| compound | symmetry | functional | magnetic moment [Bohr magnetons per atom] |
|---|---|---|---|
| Na2PdH6 | Fm-3m | r2SCAN+rVV10 | 0.0 |